{"compound": "bare Cu(111) versus 4H-SiC(0001), with one H on each top Si atom", "system": "initial uptake of tetrakis(tert-butoxo)hafnium with no inhibitor, partial pressure of the precursor: 10 Pa", "method": "transition-state theory on r²SCAN+rVV10 (no better than guessing on published processes)", "remark": "this method missed its lab check on sticking probabilities; first steps on ideal surfaces, not a film's selectivity; this approach missed its lab check on selectivity; uptake on H-terminated SiC is rough", "log₁₀ of the Cu(111)-to-H-terminated SiC uptake rate ratio at 150 °C": 30.2, "log₁₀ of the Cu(111)-to-H-terminated SiC uptake rate ratio at 250 °C": 25.4}